Relaxed structures from a DFT study of these cases:
- bulk polar (Pca21) Hf0.5Zr0.5O2; ordered alloy, stress-free
- bulk bcc Mo; stress-free
- a shorted capacitor of polar (Pca21) Hf0.5Zr0.5O2 (001) between Mo(110) electrodes; 8 cation planes thick, ordered alloy, bcc Mo strained to fit the film, abrupt single-domain model

They can include metastable forms, forms that only their symmetry keeps from distorting, and reference structures, such as a clean host or a free molecule. Many lattices were held, and may come from another functional. Learned potentials proposed many of the starting structures, and made any amorphous part.

A periodic stack of film and electrode (24 Hf, 55 Mo, 97 O and 24 Zr atoms), relaxed in r2SCAN+rVV10 with its third lattice vector free:
200
Lattice="5.2453 0 0 0.0046 15.1053 0 1.6152 2.5966 31.6841" pbc="T T T"
Hf 5.152 4.998 0.053
O 0.824 1.584 0.583
O 3.438 5.986 0.64
O 3.431 11.031 0.657
O 0.803 11.625 0.74
O 3.504 0.97 0.776
O 0.864 6.593 0.818
O 1.464 3.954 1.09
O 4.057 8.586 1.146
O 4.097 3.602 1.203
O 1.416 9.071 1.164
O 4.055 13.617 1.178
O 1.413 14.11 1.179
Hf 0.214 2.568 2.426
Zr 2.823 10.041 2.446
Zr 2.803 4.996 2.452
Hf 0.209 7.682 2.481
Hf 0.212 12.686 2.464
Zr 2.844 15.008 2.497
O 1.969 1.627 3.138
O 4.605 0.927 3.22
O 4.571 5.984 3.174
O 1.951 6.674 3.217
O 4.592 11.014 3.204
O 1.968 11.719 3.196
O 3.868 3.614 3.701
O 1.22 3.974 3.661
O 3.885 8.655 3.711
O 1.252 9.041 3.723
O 3.91 13.66 3.738
O 1.26 14.057 3.737
Zr 2.501 2.608 4.977
Hf 5.112 4.958 4.966
Zr 2.499 7.657 5.008
Hf 5.117 10 4.999
Zr 2.499 12.685 5.023
Hf 5.126 15.022 5.017
O 3.351 0.892 5.676
O 0.732 1.62 5.695
O 3.366 5.939 5.677
O 0.725 6.655 5.705
O 3.366 10.977 5.708
O 0.738 11.684 5.739
O 4.076 3.587 6.236
O 1.431 3.99 6.218
O 4.076 8.63 6.261
O 1.428 9.027 6.261
O 4.074 13.655 6.275
O 1.43 14.056 6.277
Hf 5.459 2.627 7.507
Zr 2.832 4.966 7.509
Hf 5.458 7.656 7.519
Zr 2.829 10.006 7.537
Hf 5.461 12.701 7.545
Zr 2.839 15.045 7.543
O 4.616 0.914 8.207
O 1.982 1.666 8.181
O 4.599 5.961 8.216
O 1.98 6.693 8.192
O 4.594 11.008 8.263
O 1.967 11.709 8.255
O 3.905 3.593 8.77
O 1.26 4.004 8.764
O 3.902 8.637 8.795
O 1.26 9.028 8.793
O 3.909 13.663 8.802
O 1.268 14.065 8.81
Zr 2.489 2.621 10.047
Hf 5.113 4.956 10.034
Hf 5.13 9.993 10.048
Zr 2.497 7.639 10.051
Zr 2.509 12.699 10.086
Hf 5.119 15.036 10.06
O 0.701 1.66 10.694
O 3.344 5.922 10.699
O 0.706 6.684 10.718
O 3.33 15.977 10.676
O 3.398 10.99 10.802
O 0.745 11.672 10.814
O 4.057 3.586 11.301
O 1.409 4.015 11.297
O 4.085 8.638 11.332
O 1.438 9.03 11.331
O 4.075 13.652 11.33
O 1.425 14.065 11.338
Hf 5.464 2.64 12.561
Zr 2.84 4.957 12.571
Hf 5.473 7.646 12.569
Zr 2.851 9.98 12.586
Hf 5.476 12.706 12.595
Zr 2.852 15.085 12.588
O 2.034 1.748 13.107
O 4.688 15.966 13.143
O 4.629 5.931 13.198
O 2.013 6.734 13.17
O 1.988 11.709 13.259
O 4.531 11.081 13.546
O 3.926 3.57 13.83
O 1.279 4.04 13.839
O 3.971 13.671 13.838
O 3.934 8.63 13.869
O 1.293 9.049 13.885
O 1.318 14.052 13.863
Zr 2.445 2.667 15.084
Hf 5.073 4.966 15.087
Zr 2.458 7.567 15.106
Zr 2.594 12.687 15.056
Hf 5.09 15.069 15.083
Hf 5.135 9.882 15.156
O 3.217 15.91 15.426
O 5.882 1.74 15.501
O 3.247 5.823 15.601
O 5.88 6.719 15.675
O 1.106 11.457 15.802
O 1.37 13.917 16.299
O 3.976 3.544 16.378
O 1.26 4.078 16.409
O 3.956 8.589 16.385
O 3.905 11.194 16.407
O 4.008 13.689 16.403
O 1.378 8.941 16.514
Hf 5.429 12.493 17.359
Zr 2.7 15.143 17.436
Hf 5.411 2.627 17.522
O 4.714 15.829 17.619
O 2.118 1.966 17.725
Zr 2.823 4.798 17.68
Hf 5.371 7.658 17.677
Zr 2.826 9.876 17.701
O 4.225 6.115 18.075
O 1.559 6.331 18.42
O 1.73 11.468 18.418
O 1.034 14.075 18.747
Mo 4.893 15.481 19.628
Mo 2.33 2.38 19.821
Mo 6.065 10.23 20.077
Mo 4.444 3.379 20.187
Mo 1.65 4.915 20.181
Mo 4.156 6.199 20.197
Mo 1.48 7.635 20.16
Mo 3.813 8.951 20.178
Mo 3.154 11.705 20.152
Mo 2.69 14.445 20.171
Mo 5.426 12.978 20.351
O 5.29 16.687 21.155
Mo 5.569 5.583 22.323
Mo 5.115 8.289 22.344
Mo 2.236 9.679 22.333
Mo 1.736 12.372 22.329
Mo 4.088 13.731 22.35
Mo 1.197 15.161 22.29
Mo 3.548 16.485 22.262
Mo 6.169 2.924 22.419
Mo 3.184 4.216 22.36
Mo 2.712 6.949 22.354
Mo 4.608 10.974 22.361
Mo 2.226 2.132 24.483
Mo 4.601 3.501 24.508
Mo 4.153 6.254 24.536
Mo 1.297 7.631 24.53
Mo 6.037 10.346 24.527
Mo 3.176 11.723 24.525
Mo 5.553 13.096 24.519
Mo 2.656 14.468 24.489
Mo 5.058 15.86 24.493
Mo 1.763 4.907 24.561
Mo 3.657 8.984 24.558
Mo 6.021 2.834 26.707
Mo 3.169 4.198 26.713
Mo 5.556 5.526 26.737
Mo 2.68 6.907 26.716
Mo 5.066 8.282 26.73
Mo 4.598 11.066 26.738
Mo 1.72 12.415 26.744
Mo 4.11 13.788 26.66
Mo 6.534 15.172 26.655
Mo 3.665 16.522 26.661
Mo 2.239 9.714 26.762
Mo 5.055 15.76 28.703
Mo 2.319 17.284 28.714
Mo 6.563 7.618 28.808
Mo 3.753 8.941 28.76
Mo 5.523 13.195 28.794
Mo 4.083 6.112 28.902
Mo 3.183 11.909 28.926
Mo 2.615 14.468 28.91
Mo 4.648 3.385 28.95
Mo 1.604 4.715 28.974
Mo 6.016 10.256 28.977
O 2.984 7.571 30.17
O 5.781 6.309 30.306
O 5.031 11.778 30.298
O 2.354 16.053 30.427
O 2.281 10.936 30.511
O 4.954 16.91 30.465
Zr 4.088 10.251 31.616
Hf 6.716 12.599 31.633
Zr 4.065 15.304 31.613
Hf 6.704 17.581 31.596
Zr 4.221 5.13 31.665
